Computed values

Crystal, System, Theory, Remark, Result
"NH2/NH-terminated amorphous Si3N4 (4.3 NH2/nm², 4.3 NH/nm²)", "CF3COOH adsorbed, lateral cell area: 1.16 nm²", transition-state theory on r2SCAN+rVV10, not checked against measurements; one patch of a glass that a learned potential made; the slab has a lower form, "Arrhenius activation energy E_a,des for desorption of the intact molecule, T = 250 °C 0.89 eV; log10 of the frequency factor for molecular desorption in s⁻¹ at 250 °C 17.4; log10 of the rate constant for non-dissociative desorption in s⁻¹ at 150 °C 6.8; log10 of the rate constant for non-dissociative desorption in s⁻¹ at 250 °C 8.8; log10 of the rate constant for non-dissociative desorption in s⁻¹ at 350 °C 10.2; log10 of the rate constant for non-dissociative desorption in s⁻¹ at 450 °C 11.1"
bare W(110), "butyltrihydroxysilane adsorbed, 1.13 nm² cell", transition-state theory on rev-vdW-DF2//r2SCAN+rVV10, this method missed its lab check on desorption; the adsorbed molecule has a nearly broken bond, "Arrhenius activation energy E_a,des for desorption of the intact molecule, T = 250 °C 1.79 eV; log10 of the rate constant for non-dissociative desorption in s⁻¹ at 150 °C -0.6; log10 of the rate constant for non-dissociative desorption in s⁻¹ at 250 °C 3.6; log10 of the rate constant for non-dissociative desorption in s⁻¹ at 350 °C 6.3; log10 of the rate constant for non-dissociative desorption in s⁻¹ at 450 °C 8.3"
bare Cu(111), "(cyclopentadienyl)tris(dimethylamido)hafnium adsorbed on a full inhibitor layer of butanethiol (bound by BuSH → C4H9S* + ½ H2; 6.1 per nm²), less one molecule per cell,, 1.48 nm² cell", transition-state theory on r2SCAN+rVV10, not checked against measurements; with estimated vibrations, "Arrhenius activation energy E_a,des for desorption of the intact molecule, T = 250 °C 0.66 eV; log10 of the frequency factor for molecular desorption in s⁻¹ at 250 °C 19.1; log10 of the rate constant for non-dissociative desorption in s⁻¹ at 150 °C 11.3; log10 of the rate constant for non-dissociative desorption in s⁻¹ at 250 °C 12.8"
"TiN(111) covered by a complete O layer continuing the N sublattice, with H on one third of the O atoms", "acetic acid adsorbed, lateral cell area: 0.93 nm²", transition-state theory on rev-vdW-DF2//r2SCAN+rVV10, not checked against measurements, "Arrhenius activation energy E_a,des for desorption of the intact molecule, T = 250 °C 0.82 eV; log10 of the rate constant for non-dissociative desorption in s⁻¹ at 150 °C 7.5; log10 of the rate constant for non-dissociative desorption in s⁻¹ at 250 °C 9.4; log10 of the rate constant for non-dissociative desorption in s⁻¹ at 350 °C 10.6; log10 of the rate constant for non-dissociative desorption in s⁻¹ at 450 °C 11.5"
amorphous SiO2 with 4.1 OH per nm², "benzotriazole adsorbed, 1.45 nm² cell", transition-state theory on r2SCAN+rVV10, not checked against measurements; one patch of a glass that a learned potential made; the slab has a lower form, "Arrhenius activation energy E_a,des for desorption of the intact molecule, T = 250 °C 1.34 eV; log10 of the frequency factor for molecular desorption in s⁻¹ at 250 °C 18.7; log10 of the rate constant for non-dissociative desorption in s⁻¹ at 150 °C 2.7; log10 of the rate constant for non-dissociative desorption in s⁻¹ at 250 °C 5.8; log10 of the rate constant for non-dissociative desorption in s⁻¹ at 350 °C 7.9; log10 of the rate constant for non-dissociative desorption in s⁻¹ at 450 °C 9.3"
"Ru(0001), with a quarter layer of O in hcp hollows (2×2)", "MoOCl4 adsorbed, 1.01 nm² cell", transition-state theory on r2SCAN+rVV10, not checked against measurements, "Arrhenius activation energy E_a,des for desorption of the intact molecule, T = 250 °C 3.41 eV; log10 of the frequency factor for molecular desorption in s⁻¹ at 250 °C 18.0; log10 of the rate constant for non-dissociative desorption in s⁻¹ at 150 °C -22.6; log10 of the rate constant for non-dissociative desorption in s⁻¹ at 250 °C -14.8; log10 of the rate constant for non-dissociative desorption in s⁻¹ at 350 °C -9.5; log10 of the rate constant for non-dissociative desorption in s⁻¹ at 450 °C -5.8"
bare (100)-oriented Si surface reconstructed into a p(2×2) pattern of tilted dimers, "methylsilane adsorbed, lateral cell area: 1.18 nm²", transition-state theory on r2SCAN+rVV10, -, "Arrhenius activation energy E_a,des for desorption of the intact molecule, T = 250 °C 0.52 eV; log10 of the frequency factor for molecular desorption in s⁻¹ at 250 °C 15.6; log10 of the rate constant for non-dissociative desorption in s⁻¹ at 150 °C 9.5; log10 of the rate constant for non-dissociative desorption in s⁻¹ at 250 °C 10.7; log10 of the rate constant for non-dissociative desorption in s⁻¹ at 350 °C 11.4; log10 of the rate constant for non-dissociative desorption in s⁻¹ at 450 °C 12.0"
amorphous HfO2 with 6.7 OH per nm², "bis(ethylcyclopentadienyl)ruthenium adsorbed on a full inhibitor layer of butylphosphonic acid (bound by BuPO3H2 + OH* → PC4H10O3* + H2O; 3.3 per nm²), 1.19 nm² cell", transition-state theory on r2SCAN+rVV10, not checked against measurements; one patch of a glass that a learned potential made; with estimated vibrations, "Arrhenius activation energy E_a,des for desorption of the intact molecule, T = 250 °C 0.68 eV; log10 of the frequency factor for molecular desorption in s⁻¹ at 250 °C 18.2; log10 of the rate constant for non-dissociative desorption in s⁻¹ at 150 °C 10.2; log10 of the rate constant for non-dissociative desorption in s⁻¹ at 250 °C 11.7; log10 of the rate constant for non-dissociative desorption in s⁻¹ at 350 °C 12.8"